Computed values

bare monoclinic HfO2(-111), reaction SiH3* → SiH2* + H* (further dissociation; following SiH3(NiPr2) → SiH3* + NiPr2*; the grafted Si is bonded to one O of the surface), 1.31 nm² cell; r2SCAN+rVV10; saddle-point distance R(H···Hf) of the bond formed in the reaction 1.93 Å; saddle-point distance R(Si···O) of the bond formed in the reaction 1.70 Å; saddle-point distance R(Si···H) of the bond broken in the reaction 2.29 Å; lower limit on ν_i of the TS imaginary mode 278 cm⁻¹